DFT results

isolated neutral Cs–Os atom pair, lowest electronic state found; scalar-relativistic r2SCAN; highest occupied molecular orbital (HOMO) energy at r = 0.9 Å -2.12 eV; highest occupied molecular orbital (HOMO) energy at r = 1 Å -2.66 eV; highest occupied molecular orbital (HOMO) energy at r = 1.1 Å -4.16 eV; highest occupied molecular orbital (HOMO) energy at r = 1.2 Å -5.47 eV; highest occupied molecular orbital (HOMO) energy at r = 1.3 Å -4.87 eV; highest occupied molecular orbital (HOMO) energy at r = 1.4 Å -4.67 eV
N(CH3)2* + HCOOH* → HN(CH3)2* + HCOO* on Mo(110); harmonic transition-state theory on optB88-vdW//rev-vdW-DF2 (remark: the same calculation in rev-vdW-DF2 missed its lab check on barriers); log10(kf/s⁻¹) at 200 °C, per site at unit coverages 5.5; log10(kf/s⁻¹) at 300 °C, per site at unit coverages 6.9; log10(kf/s⁻¹) at 400 °C, per site at unit coverages 7.8; log10 of the backward rate constant in site⁻¹ s⁻¹ at 300 °C and unit coverages 3.7